{"compound": "amorphous In-Ga-Zn-O (In:Ga:Zn = 4:1:1)", "system": "In atom (bonded to 5 O; to 6 O without the defect; 2.81 Å from the defect) at interstitial H (charge +1; as a hydroxyl; nearest metals In at 2.4 Å, In at 2.8 Å, In at 2.8 Å, In at 2.9 Å and Ga at 3.0 Å)", "method": "DFT-r2SCAN", "remark": "not checked against measurements; a learned potential made the glass; without the cell's charged background, about 0.2 eV higher per unit of positive charge; with the core hole its sign may differ", "initial-state In 1s binding-energy shift (relative to its element's mean in the defect-free film) [eV]": -0.04, "initial-state In 1s binding-energy shift (relative to the same atom without the defect) [eV]": 0.39}
{"compound": "polar orthorhombic HfO2", "space_group": "Pca2_1", "system": "vacancy–H defect pair (V_Hf–H_i), charge -3, C1 symmetry, atom: the defect's H, with 1 O as neighbours", "method": "DFT-r2SCAN", "single-atom (Einstein) wavenumber (stiffest axis, with all other atoms held) [cm-1]": 3596, "single-atom (Einstein) wavenumber (middle axis, with all other atoms held) [cm-1]": 807, "single-atom (Einstein) wavenumber (softest axis, with all other atoms held) [cm-1]": 446}
{"compound": "WS2 multilayer consisting of 3 layers in AbA-CaC-AcA registry", "system": "stacking notation starts at the bottom, capitals mark anions", "method": "DFT (LDA)", "remark": "not checked against measurements", "lattice constant (fixed at the lone layer's) [Å]": 3.131, "electrostatic potential step (vacuum above minus below) [mV]": 79.3, "out-of-plane 2D polarization (positive upward) [pC/m]": 0.702}
{"compound": "SiOCH model surface of methylated a-SiO2 (2.8 Si-CH3/nm², 1.4 OH/nm²)", "system": "reaction [C5H15N2Si]* + Ru(tmm)(CO)3 → [C5H15N2Si]Ru(tmm)(CO)2* + CO (Ru(tmm)(CO)3 = tricarbonyl(trimethylenemethane)ruthenium) at a full inhibitor layer of tris(dimethylamino)(methyl)silane (bound by SiMe(NMe2)3 + H* → SiC5H15N2* + C2H7N; 0.7 per nm²), 1.45 nm² periodic slab model", "method": "optB88-vdW//r²SCAN+rVV10", "remark": "not checked against measurements; an unconfirmed saddle; one patch of a glass that a learned potential made; the slab may have a lower form", "transition-state energy (relative to the separated reactants) [eV]": 1.24, "activation barrier (from the adsorbed state) [eV]": 2.02}
{"compound": "zinc-blende GaAs", "space_group": "F-43m", "system": "vacancy of Ga, net spin 3 μB at charge 0 and 2 μB at charge -1", "method": "HSE06 + one-dimensional multiphonon theory", "remark": "the spin is unsure; from an extrapolated curve; near or past the s-wave limit, so it only shows fast capture; such values missed their lab check badly, and real capture can be far faster", "direct multiphonon capture cross-section at 300 K (hole capture at charge -1) [cm²]": 5.8e-13, "direct multiphonon capture cross-section at 150 K (hole capture at charge -1) [cm²]": 1.4e-12, "direct multiphonon capture cross-section at 450 K (hole capture at charge -1) [cm²]": 3.3e-13, "direct multiphonon capture coefficient at 300 K (hole capture at charge -1) [cm³/s]": 8.8e-06, "activation energy of the capture cross-section near 300 K (hole capture at charge -1) [eV]": -0.04}
{"compound": "addition reaction CrO2Cl2 + H2 → Cr(OH)2Cl2 in the gas phase", "method": "PW6B95-D3(BJ)//ωB97X-D3(BJ)", "remark": "not checked against measurements", "reaction enthalpy at 298 K [kJ/mol]": -253.8}
{"compound": "H2O on AlN(10-10) capped by one F per surface Al and one H per surface N", "system": "molecular adsorbate, areal density 1.08 nm⁻²", "method": "ωB97M-V//r²SCAN+rVV10", "remark": "not checked against measurements", "adsorption energy (negative if bound) [eV]": -0.67}
{"compound": "clean RuAl(110)", "system": "surface Al atom (bonded to 6 Ru and 3 Al, and to Cl of the adsorbate; level with the adsorbate-free surface's top heavy atom) beside reacted AlCl3 (split into AlCl2 (on Ru) and Cl (on Al and Ru)), θ = 1.00 nm⁻²", "method": "PBEsol ΔSCF on r²SCAN+rVV10 geometries", "remark": "its lab check passed, but had no case like this; other products may be lower", "core-level Al 2p3/2 binding-energy shift (relative to the substrate's own line) [eV]": 0.82}
{"compound": "beta-Ga2O3", "space_group": "C2/m", "system": "As on Ga's site, octahedral Ga site, charge +2", "method": "DFT-HSE06", "distance from As to O (the 2 nearest O) [Å]": 1.82, "stretching force constant between As and O (the 2 nearest O) [eV/Å²]": 9.6, "distance from As to O (the 3rd nearest O) [Å]": 1.84, "stretching force constant between As and O (the 3rd nearest O) [eV/Å²]": 8.1, "distance from As to O (the 4th nearest O) [Å]": 1.86, "stretching force constant between As and O (the 4th nearest O) [eV/Å²]": 6.8}
{"compound": "reaction Sc(MeCp)3(g) + 3 AlH3(N(CH3)3)(g) → Al3Sc(s) + 3 cyclo[C(CH2)CHCHCHCH](g) + 3 N(CH3)3(g) + 6 H2(g)", "method": "r²SCAN+rVV10//rev-vdW-DF2", "remark": "this method missed its lab check, putting depositions too far uphill", "electronic reaction energy [eV]": 6.20, "reaction free energy with each gas at 1 bar (200 °C) [eV]": 0.61, "reaction free energy with each gas at 1 bar (300 °C) [eV]": -0.41, "reaction free energy with each gas at 1 bar (400 °C) [eV]": -1.44}
{"compound": "the gas-phase reaction BiCl2(SMe) → BiCl2 + SMe", "method": "a collision-limit estimate on ωB97M(2)//PBE0-D3(BJ)", "remark": "not checked against measurements", "log10 of an upper bound on the high-pressure rate constant in s⁻¹ (200 °C)": -5.5, "log10 of an upper bound on the high-pressure rate constant in s⁻¹ (300 °C)": -1.3, "log10 of an upper bound on the high-pressure rate constant in s⁻¹ (400 °C)": 1.6}
{"compound": "the gas-phase dissociation phenol⁺ → OPh + H⁺", "method": "ωB97M-V//ωB97X-D3(BJ)", "remark": "not checked against measurements", "dissociation energy at 0 K [eV]": 8.80}
{"compound": "bare W(110)", "system": "AlCl3 adsorbed on a full inhibitor layer of butanethiol (bound by BuSH → C4H9* + S* + ½ H2; 2.7 per nm²), less one molecule per cell,, 1.48 nm² cell", "method": "transition-state theory on r²SCAN+rVV10", "remark": "not checked against measurements; with estimated vibrations", "Arrhenius activation energy of molecular desorption (250 °C) [eV]": 2.44, "log10 of the prefactor of molecular desorption in s⁻¹ (250 °C)": 16.7, "log10 of the rate constant of molecular desorption in s⁻¹ (150 °C)": -12.4, "log10 of the rate constant of molecular desorption in s⁻¹ (250 °C)": -6.8, "log10 of the rate constant of molecular desorption in s⁻¹ (350 °C)": -3.0}
{"compound": "SiH4 on Si-terminated C54 TiSi2(111) with 8.8 preadsorbed Si atoms per nm²", "system": "periodic surface cell of 1.36 square nanometres", "method": "r²SCAN+rVV10//rev-vdW-DF2", "remark": "the same calculation in rev-vdW-DF2 missed its lab check on clean surfaces", "adsorption energy (negative if bound) [eV]": -0.21}
{"compound": "monoclinic ZrO2", "space_group": "P21/c", "system": "Hg on Zr's site, net spin 1 μB at charge -1 and 0 μB at charge -2", "method": "DD-r²SCAN", "remark": "one charge is never the lowest (negative U); such values missed their lab check", "relaxation energy (charge -1, from the geometry of charge -2) [eV]": 0.85, "Huang Rhys factor (charge -1, from the geometry of charge -2)": 24, "effective phonon energy (charge -1, along the -1/-2 configuration coordinate) [meV]": 28, "relaxation energy (charge -2, from the geometry of charge -1) [eV]": 0.98, "Huang Rhys factor (charge -2, from the geometry of charge -1)": 27, "effective phonon energy (charge -2, along the -1/-2 configuration coordinate) [meV]": 29}
{"compound": "the gas-phase reaction Hf(OMe)3(OiPr) → Hf(OMe)3 + OiPr", "method": "CCSD(T)//PBE0-D3(BJ)", "remark": "not checked against measurements", "bond dissociation enthalpy at 298 K [kJ/mol]": 505.9}
{"compound": "indium- and yttrium-codoped wurtzite AlN, with 12.5% and 12.5% of cation sites occupied, respectively", "system": "relaxed lattice parameters and positions (zero stress), one Al36In6Y6N48 SQS, no configurational averaging", "method": "DFT-HSE06", "remark": "not checked against measurements", "lattice constant a [Å]": 3.244, "lattice constant c [Å]": 5.141}
{"compound": "gas-phase reaction ZnMe(NHMe) → ZnHMe + HN=CH2", "method": "transition-state theory on PBE0-D3(BJ)", "remark": "not checked against measurements", "log10 of the high-pressure rate constant in s⁻¹ (200 °C)": -7.0, "log10 of the high-pressure rate constant in s⁻¹ (300 °C)": -3.6, "log10 of the high-pressure rate constant in s⁻¹ (400 °C)": -1.1}
{"compound": "orthorhombic NiAl3", "space_group": "Pnma", "system": "Al monovacancy (V_Al)", "method": "PBEsol + transition-state theory with r²SCAN vibrations", "remark": "the same calculation in r2SCAN missed its lab check on diffusion in compounds", "log10 of the defect's own diffusion coefficient in cm²/s at 300 °C (along c)": -5.2}
{"compound": "bare anatase TiO2(101)", "system": "etch step *Ti + *OH + HF(g) → *Ti-F + H2O(g) (HF turning OH into H2O; once the site has reacted with 1 HF), in-plane supercell area: 1.16 nm2", "method": "transition-state theory on ωB97M-V//r²SCAN+rVV10", "remark": "not checked against measurements; the barrier may be largely the molecule's release from another site; the products lie above the transition state", "log10 of the rate of crossing the barrier in s⁻¹ (from the gas at 1 Torr, per free site, 600 °C)": 4.1, "log10 of the rate constant of crossing the barrier in s⁻¹ (from the adsorbed state, 25 °C)": 6.1, "log10 of the rate constant of crossing the barrier in s⁻¹ (from the adsorbed state, 250 °C)": 9.1, "log10 of the rate constant of crossing the barrier in s⁻¹ (from the adsorbed state, 600 °C)": 10.7}
{"compound": "gaseous SeCl(SMe)", "system": "name: chloro(methanethiolato)selenium", "method": "B2GP-PLYP-D3(BJ)//ωB97X-D3(BJ)", "remark": "not checked against measurements; spin-contaminated", "anion vertical detachment energy [eV]": 3.01}
{"compound": "Si(GeH3)3–GeH3 + H2O (aqueous Si–Ge cleavage, SiGe cluster model)", "system": "direct mechanism in pure water, no adduct, 3 extra explicit H2O", "method": "PBE0-D3(BJ)/SMD//B3LYP-D4", "remark": "this method missed its lab check; the change with temperature is unreliable; rough, as its top isn't a saddle; ωB97M-V's barriers for Ge and SiGe are far above those from measured etch rates", "log10 of the Eyring rate per bond in s⁻¹ (80 °C, in pure water)": -9.8, "log10 of the Eyring rate per bond in s⁻¹ (160 °C, in pure water)": -6.9}
{"compound": "gas-phase oxidative addition Pt(acac)2 + SiH4 → PtH(SiH3)(acac)2", "system": "acac: acetylacetonate", "method": "ωB97X-D3(BJ)", "Si-H distance (broken bond, in the product) [Å]": 2.56, "Si-H Mayer bond order (broken bond, in the product)": 0.09, "Pt-Si distance (new bond in the product) [Å]": 2.30, "Pt-Si Mayer bond order (new bond in the product)": 1.01, "Pt-H distance (new bond in the product) [Å]": 1.54, "Pt-H Mayer bond order (new bond in the product)": 0.87}
{"compound": "amorphous indium gallium oxide with an atomic In:Ga ratio of 1:5", "system": "Ga atom (bonded to 5 O at 1.87 to 2.07 Å), pristine structure from quench run 1", "method": "r²SCAN with semicore states", "remark": "such values missed their lab check; a learned potential made the glass", "quadrupole coupling C_Q of ⁷¹Ga [MHz]": 13.7}
{"compound": "orthorhombic HfSi2", "space_group": "Cmcm", "system": "0.2 at.% Si-rich", "method": "RPBE + transition-state theory with r²SCAN vibrations", "remark": "the same calculation in r2SCAN missed its lab check on diffusion in compounds; a lower path may exist", "Arrhenius activation energy at 300 °C of the net-transport (not tracer) diffusivity of Si (along c) [eV]": 1.17, "log10 of the net-transport (not tracer) diffusivity of Si in cm²/s at 100 °C (along c)": -18.1, "log10 of the net-transport (not tracer) diffusivity of Si in cm²/s at 300 °C (along c)": -12.6, "log10 of the net-transport (not tracer) diffusivity of Si in cm²/s at 400 °C (along c)": -11.0}
{"compound": "La in place of Ba at the 180° domain wall on (100) in tetragonal BaTiO3", "system": "with a and b clamped to SrTiO3, charge +1, defect at (0, 0, 0) of the non-polar parent's cell, one defect per 65 Å² of wall", "method": "r²SCAN+rVV10", "remark": "not checked against measurements; the defect partly reverses its neighbours; uncorrected for its images' field, which can attract the wall", "binding energy to the wall (positive if they attract) [eV]": 0.001, "size of its energy difference between the two domains [eV]": 0.000}
{"compound": "clean TiN(100)", "system": "reaction Ru(PhEt)(Et-chd) → Ru(PhEt)* + Et-chd* (Ru(PhEt)(Et-chd) = (1-ethyl-1,4-cyclohexadiene)(ethylbenzene)ruthenium) at a full inhibitor layer of pyridine (bound by pyridine → C5H4N* + ½ H2; 4.5 per nm²), 1.78 nm² periodic slab model", "method": "rev-vdW-DF2//r²SCAN+rVV10", "remark": "not checked against measurements; a structure isn't fully relaxed; a surface atom is drawn up, over an unknown barrier; from a constrained structure, not a true saddle", "transition-state energy (relative to the separated reactants) [eV]": 6.62, "shift of the transition-state energy by the inhibitor (inhibited less uninhibited surface, each at its best site) [eV]": 6.23}
{"compound": "SiMe3(NMe2) adsorbed on hydroxylated hexagonal La2O3(0001), with 10.0 OH per nm²", "system": "coverage 0.83 per nm², intact", "method": "r²SCAN+rVV10", "remark": "one of several forms of this termination; the surface is metastable, as it has a lower form", "shortest hydrogen bond (O-H···N, from the surface's H to the acceptor) [Å]": 1.91, "largest change in Si-N bond length on adsorption [Å]": 0.010}
{"compound": "gaseous PH2", "system": "name: phosphorus dihydride", "method": "ωB97X-D3(BJ)", "Hirshfeld charge on the P atom [e]": 0.02, "Hirshfeld charge on each H atom [e]": -0.01, "Hirshfeld spin population on the P atom": 0.93, "Hirshfeld spin population on each H atom": 0.03}
{"compound": "low-density a-InGaZnO4 (ρ = 4.75 g/cm³)", "system": "O atom (of a hydroxyl; neighbours Zn at 2.09 Å (which has 4 O), Zn at 2.11 Å (4 O), In at 2.26 Å (6 O); H at 0.975 Å; 0.98 Å from the defect) at interstitial H (charge +1; as a hydroxyl; nearest metals Zn at 2.4 Å, In at 2.5 Å, Zn at 2.6 Å, Ga at 3.3 Å and Ga at 3.7 Å)", "method": "LAK on r²SCAN geometries", "remark": "such values missed their lab check; a learned potential made the glass", "quadrupole coupling C_Q of ¹⁷O [MHz]": -5.54, "field-gradient asymmetry η": 0.40}
{"compound": "one-atom-thick Ag film lattice-matched to Ru(0001)", "method": "DFT-PBEsol", "remark": "the added element's arrangement is assumed", "work function [eV]": 4.74}
{"compound": "ZrO2:Ce (Pca2₁, Ce on 12.5% of cation sites)", "system": "(001) film, -2% epitaxial strain, one Zr28Ce4O64 SQS supercell", "method": "r²SCAN+rVV10", "remark": "not checked against measurements", "mean static permittivity (at fixed strain)": 26.4, "static permittivity normal to the film (at fixed strain)": 30.9, "mean optical permittivity": 5.31, "static permittivity along the long axis a (at fixed strain)": 22.0, "static permittivity along b (at fixed strain)": 26.3, "static permittivity along the polar axis c (at fixed strain)": 30.9}